Computed values

* α-phase Ga2O3 (R-3c) where H occupies 1.04% of the O sites, dopant density 6.5 × 10²⁰ cm⁻³, periodic dopants in charge state q = 0, undoped lattice parameters from r2SCAN, w/o SOC: LAK on r2SCAN geometries (remark: the same calculation in HSE06 missed its lab check) electron optical mass (pristine host, rigid-band model, same carrier concentration) 0.377 m_e, rigid-band unscreened plasma energy of the pristine host at equal electron density 1.54 eV
* amorphous In-Ga mixed oxide with a molar In-to-Ga ratio of 1:1, O atom (bonded to 3 Ga; 2.91 Å from the defect) at an O vacancy holding two H (charge +2; as one H on metal and a hydroxyl; the missing O was bonded to 3 Ga; nearest metals Ga at 1.9 Å, Ga at 2.0 Å, Ga at 2.4 Å, In at 3.3 Å and Ga at 3.3 Å): DFT (r2SCAN) (remark: not checked against measurements; a learned potential made the glass; without the cell's charged background, about 0.2 eV higher per unit of positive charge; with the core hole its sign may differ) O 1s binding energy shift in the initial-state approximation, relative to the O mean in the pristine film 0.48 eV, initial-state ΔBE(O 1s) vs. the same atom without the defect -0.01 eV
* amorphous In-Ga mixed oxide with a molar In-to-Ga ratio of 2:1, O atom (bonded to 3 In and 1 Ga; 3.88 Å from the defect) at interstitial H (charge -1; as a hydroxyl; nearest metals Ga at 2.3 Å, In at 2.4 Å, In at 2.5 Å, In at 2.7 Å and In at 2.8 Å): DFT (r2SCAN) (remark: such values missed their lab check; a learned potential made the glass; it may ionize in a larger cell; metals trap two of the electrons, and in HSE06 such forms are almost never as stable as charge +1) NQCC C_Q for ¹⁷O 2.04 MHz, ηQ 0.85
* (-111) face of bare monoclinic HfO2, ordered monolayer of the carboxylic acid C7H5F9O2 (R-COOH → RCOO* + H*, R = 1H,1H,2H,2H-perfluorohexyl, H* on a surface anion), molecules packed at 3.44 per nm², 3 to a cell: r2SCAN+rVV10 on rev-vdW-DF2 geometries (remark: this kind of calculation missed its lab check; such changes were mostly too negative) vacuum level shift ΔE_vac on coating, excluding band bending -0.75 eV
* zircon-type HfSiO4, Si_Hf–Si_Hf center, charge +3, spin 3/2, about C1 symmetry, nucleus: Si with 4 O at 1.60 to 1.70 Å, 1.7 Å from the atom with the most spin: hybrid DFT (HSE06) local spin population from Voronoi analysis -0.005 electrons, s-projected spin magnetization within the atom's PAW sphere -0.004 electrons, p-orbital spin population in the atom's PAW sphere -0.009 electrons, d-orbital spin population in the atom's PAW sphere 0.002 electrons
* Fe adatom at a close-packed Pt(100) step: transition-state theory on PBEsol with r2SCAN+rVV10's prefactor (remark: the same calculation in r2SCAN+rVV10 missed its lab check on barriers) hop frequency per pathway along the bottom of the step at 25 °C 0.016 s⁻¹, hop frequency per pathway along the bottom of the step at 100 °C 13 s⁻¹, hop frequency per pathway along the bottom of the step at 250 °C 29000 s⁻¹, hop frequency per pathway along the bottom of the step at 400 °C 2.1e+06 s⁻¹
* reaction Hf(MeCp)(CH3)* → Hf(MeCp)* + CH3* on Si-terminated HfSi(210) (axes b < c < a): optB88-vdW//rev-vdW-DF2 (remark: the same calculation in rev-vdW-DF2 missed its lab check) intrinsic activation energy of the surface step, from the adsorbed reactant 1.39 eV
* amorphous In-Zn mixed oxide with a molar In-to-Zn ratio of 1:5, In atom (bonded to 5 O at 2.09 to 2.41 Å), undefected host, quenched structure no. 6: LAK on r2SCAN geometries (remark: such values missed their lab check, which had only other elements; a learned potential made the glass) ¹¹⁵In quadrupole coupling C_Q (eQV_zz/h) 182 MHz
* orthorhombic Hf0.5Zr0.5O2(100)/amorphous SiO2 stack, added F atom (bonded to 1 Hf at 1.92 Å; 0.7 Å into the amorphous SiO2 from the interface) at an O vacancy with added 2 F (charge 0; at the interface) in a stack: hybrid DFT (HSE06) (remark: one small model of the interface; the alloy is an ordered stand-in) net charge on F from ground-state IAO population analysis -0.49 e
* the gas-phase protolysis Ta(OH)3I2 + H2O → Ta(OH)4I + HI: transition-state theory with Eckart tunneling on PW6B95-D3(BJ)//ωB97X-D3(BJ) (remark: the same calculation in ωB97M-V missed its lab check on rates; overstated, as the saddle lies below the reactants) log10 k at 100 °C (high-pressure limit, k in cm³ molecule⁻¹ s⁻¹) -12.7, log10 k at 200 °C (high-pressure limit, k in cm³ molecule⁻¹ s⁻¹) -13.0, log10 k at 300 °C (high-pressure limit, k in cm³ molecule⁻¹ s⁻¹) -13.2, log10 k at 400 °C (high-pressure limit, k in cm³ molecule⁻¹ s⁻¹) -13.3
* amorphous In-Ga-Zn oxide (In:Ga:Zn = 2:1:3), Zn atom (bonded to 5 O at 2.00 to 2.17 Å), defect-free, quenched sample 6: LAK on r2SCAN geometries (remark: such values missed their lab check; a learned potential made the glass) nuclear quadrupole coupling constant C_Q of ⁶⁷Zn 11.7 MHz
* bare (110)-oriented tungsten surface, ordered monolayer of the carboxylic acid C8H8O2 (R-COOH → RCOO* + ½ H2, R = benzyl), molecules packed at 4.72 per nm², 2 to a cell: BEEF-vdW on rev-vdW-DF2 geometries (remark: not checked against measurements; a carboxylate has bent over, and binds through its carbon too) SAM formation energy per molecule vs the unfunctionalized surface and gas-phase precursor (negative if exothermic) -1.97 eV
* Si3H8 adsorbed on Si-terminated tetragonal MoSi2(112) precovered with 4.0 PF3 per nm², 1.24 nm² cell: r2SCAN+rVV10//rev-vdW-DF2 (remark: the same calculation in rev-vdW-DF2 missed its lab check on clean surfaces; the surface itself rearranges; the layer rearranges into a lower form than its reference; an adsorbed state may be short-lived; the layer has a lower arrangement that the search missed; the search may have missed a lower arrangement of the layer) adsorption energy ΔE_ads (exothermic negative) -0.54 eV, adsorption energy difference from the bare surface (positive if weaker) -0.02 eV
* zircon-type ZrSiO4, Y_Zr–V_O center, charge 0, spin 1/2, about Cs symmetry, nucleus: Zr with 8 O at 2.11 to 2.28 Å, 3.66 Å from the atom with the most spin: r2SCAN on HSE06 geometries (remark: this charge is never the stable one; the isotropic part lacks core polarization; in a test radical the isotropic part was over 25% off the all-electron value) Zr-91 spin-dipolar hyperfine constant A_dip (A∥ = A_iso + 2A_dip) -2.32 MHz
* NH2NH on the hfac-covered Rh(211) surface (1.7 hfac nm⁻²), 1.78 nm² cell, hfac: hexafluoroacetylacetonate: r2SCAN+rVV10//rev-vdW-DF2 (remark: the same calculation in rev-vdW-DF2 missed its lab check on clean surfaces; the layer rearranges into a higher form than its reference, and a lower one may exist; the layer has a lower arrangement that the search missed; the search may have missed a lower arrangement of the layer; the slab's lower magnetic state isn't used; the clean surface's cell may differ in width) adsorption energy difference from the bare surface (positive if weaker) -0.15 eV
* wurtzite ZnO(10-10) bearing 11.9 F per nm² after fluorination, surface Zn atom (bonded to 3 F and O, and to Cl of the adsorbate; 1.4 Å below the adsorbate-free surface's top heavy atom) beside reacted AlCl3 (split into AlCl2 (on F and O) and Cl (on Zn)), surface concentration Γ = 0.75 nm⁻²: r2SCAN on r2SCAN+rVV10 geometries (remark: the surface is metastable, as it has a lower form; other products may be lower) ground-state q_Bader(Zn) 1.38 e, Bader atomic charge q(Zn) in the core-hole final state, hole charge counted 1.97 e
* TiB2 (#191), point defect Ir_i: RPBE on r2SCAN geometries (remark: not checked against measurements; may not be converged with the cell's size; it pushes an atom of B off its site) solution energy of Ir relative to bulk Ir 9.66 eV
* wurtzite GaN (#186), Fe_Ga–O_N center, charge +1, spin 5/2, about Cs symmetry, nucleus: Ga with 4 N at 1.94 to 1.95 Å, 3.2 Å from the atom with the most spin, mean of 2 alike: PBEsol on HSE06 geometries (remark: the isotropic part lacks core polarization) isotropic hf interaction constant a of ⁶⁹Ga 10.3 MHz, anisotropic part (A∥ − a_iso)/2 of the ⁶⁹Ga hyperfine interaction 1.46 MHz
* amorphous Ga-Zn oxide (Ga:Zn = 2:1), Ga atom (bonded to 4 O at 1.83 to 1.87 Å) (the 2nd highest in coupling of 3 such), defect-free, quenched sample 4: LAK on r2SCAN geometries (remark: such values missed their lab check; a learned potential made the glass) ⁷¹Ga quadrupolar coupling constant C_Q 11.2 MHz
* VO2(C3H4O4)(H2O)3+ + C3H4O4 = VO(C3H3O4)(C3H4O4)(OH)+ + 3 H2O (in water), ligand, in any protonation state: malonate: LC-ωPBE-D3(BJ)/SMD//B3LYP-D4 with no outer waters (remark: not checked against measurements, and ωB97M-V/SMD's mean absolute error on binding constants is 9.3 log units) log_10 K (25 °C) -0.4
* Mo(110) with no preadsorbed species, loss peak (mostly the rock of CH3 bonded to N) in the infrared difference spectrum (after less before, reacting groups only, field normal to the surface, 20 cm-1 line width) of the step NMe2* → NMe* + CH3* (earlier: NMe2 is adsorbed alone), slab model with a cell area of 1.1 nm²: r2SCAN+rVV10 (remark: not checked against measurements; the product may have lower forms) per-cell reduction in infrared intensity IIR, from peak height as a single-line equivalent 5.9 km/mol
* HfB2 (#191), point defect C_i, P_CH4 = P_H2 = 1 bar, solid solution only, compounds not considered: RPBE on rescaled r2SCAN geometries (remark: not checked against measurements) log10 of the equilibrium concentration of dissolved C in atoms per host atom at 100 °C -77.6, log10 of the equilibrium concentration of dissolved C in atoms per host atom at 400 °C -40.7, log10 of the equilibrium concentration of dissolved C in atoms per host atom at 800 °C -23.4
* polar Pca2_1 ZrO2(001) slab between the (110) faces of two tungsten electrodes shorted together, 8 cation planes thick, bcc W strained to fit the film, abrupt single-domain model, polarization counted from cubic fluorite, with 1/2 O removed for each outermost cation at its top interface, polarized away from the top interface: LDA on r2SCAN+rVV10 geometries (remark: not checked against measurements) ΔΦBn (top interface, vs. stoichiometric interface) -0.18 eV
* α-quartz GeO2, point defect V_Ge, μ_tot(q = -1) = 1 μB, μ_tot(q = -2) = 0 μB, q = -1 in a metastable atomic configuration: hybrid DFT (HSE06) (remark: one charge is never the lowest (negative U)) mass-weighted structural difference ΔQ = (Σ mi ΔR_i²)^½ between charge states -1 and -2 7.42 amu^½ Å, maximum atomic displacement between charge states -1 and -2 1.04 Å
* bare Co(0001) facet, reaction NH3 → NH2* + H* (dissociative adsorption), 0.84 nm² simulation cell: transition-state theory on RPBE//r2SCAN+rVV10 (remark: r2SCAN+rVV10 missed its lab check on barriers) log10 of the reaction rate per free site in s⁻¹ from the gas at 1 Torr and 200 °C -6.3, log10 of the reaction rate per free site in s⁻¹ from the gas at 1 Torr and 300 °C -4.8, log10 of the reaction rate per free site in s⁻¹ from the gas at 1 Torr and 400 °C -3.6, log10[k(100 °C)/s⁻¹], starting from the adsorbed state -3.4, log10[k(200 °C)/s⁻¹], starting from the adsorbed state -0.1, log10[k(300 °C)/s⁻¹], starting from the adsorbed state 2.1
* BN (#194), layered hexagonal polymorph, sheared along [-12-10] on (10-10) planes, other stresses relaxed: HSE06 on r2SCAN+rVV10 geometries (remark: the same calculation in r2SCAN+rVV10 missed its lab check; in r2SCAN+rVV10 an instability sets in before the peak) ideal shear strength (estimated at r2SCAN+rVV10's peak strain) 98.2 GPa
* Re (#194), cobalt on a rhenium site at an I2-type (0001) stacking fault: DFT (r2SCAN) m_Co at the fault-plane nearest site 0.79 μ_B
* ordered Hf0.5Zr0.5O2 (#7), Ga_Hf–Sc_Hf center, polar orthorhombic phase, Hf and Zr in alternate (001) planes, charge -1, spin 1/2, about C1 symmetry, nucleus: Ga with 6 O at 1.98 to 2.06 Å, part of the defect, 2.0 Å from the atom with the most spin: hybrid DFT (HSE06) (remark: this charge is never the stable one; the isotropic part lacks core polarization) isotropic hf interaction constant a of ⁶⁹Ga -92.5 MHz, anisotropic part (A∥ − a_iso)/2 of the ⁶⁹Ga hyperfine interaction 0.95 MHz
* a bilayer of SnSSe (S-Sn-Se from the bottom) on SnSe2 in AbC AbC stacking, sites lettered from the bottom, anions in capitals, strained to a common lattice: r2SCAN+rVV10 (remark: not checked against measurements) d_int (distance between the layers' facing atomic planes) 3.045 Å, change in electrostatic potential from the bottom vacuum to the top vacuum 210.9 mV, rigid-layer shear mode frequency 17.5 cm^-1, out-of-plane rigid-layer mode frequency 26.9 cm^-1, electron transfer between the layers (positive when the upper layer gains electrons) 3.00 ×10¹² cm⁻²
* amorphous In-Zn mixed oxide with a molar In-to-Zn ratio of 1:2, O atom (bonded to 2 In and 2 Zn; 3.19 Å from the defect) at an O vacancy holding one H (charge -1; as H on metal; the missing O was bonded to 3 Zn; nearest metals Zn at 1.7 Å, Zn at 1.7 Å, Zn at 2.8 Å, Zn at 3.1 Å and In at 3.1 Å): DFT (r2SCAN) (remark: not checked against measurements; a learned potential made the glass; it may ionize in a larger cell; metals trap two of the electrons, and in HSE06 such forms are almost never as stable as charge +1; includes a lasting rearrangement of the glass; without the cell's charged background, about 0.2 eV higher per unit of positive charge; with the core hole its sign may differ) O 1s binding energy shift in the initial-state approximation, relative to the O mean in the pristine film 0.03 eV, initial-state ΔBE(O 1s) vs. the same atom without the defect -0.26 eV
* the reaction SiH3Cl* → SiH3* + Cl* on Ni/Si-terminated NiSi(111) precovered with 8.6 CO per nm², 1.16 nm² cell: rev-vdW-DF2 (remark: the barrier may be too high, as the path starts above the reactants' lowest state; the surface itself rearranges; the layer rearranges into a higher form than its reference, and a lower one may exist) length of the breaking Si-Cl bond in the transition state 2.33 Å, magnitude of the imaginary frequency at the transition state in the rigid-slab approximation 233 cm^-1, net charge on the adsorbate at the saddle point (Bader partitioning) -0.18 e, ΔE_ZPE‡ for the forward reaction -0.03 eV
* the reaction CH2N* → HCN* + H* on Al/Cu-terminated η2-CuAl(001) (axes b < c < a): harmonic transition-state theory on RPBE//rev-vdW-DF2 log₁₀ of the forward rate constant kf (s⁻¹) at 200 °C 0.0, log₁₀ of the forward rate constant kf (s⁻¹) at 300 °C 2.3, log₁₀ of the forward rate constant kf (s⁻¹) at 400 °C 3.9, log₁₀(k_−1/s⁻¹), reverse step, per site with θ = 1 for each reacting adsorbate, T = 300 °C 6.8